| compound | system | functional | remark | work function Φ [eV] |
|---|---|---|---|---|
| MnSb | (11-20) film, about 8 Å thick, with Ni for the outermost Mn | r2SCAN | doubtful | 4.91 |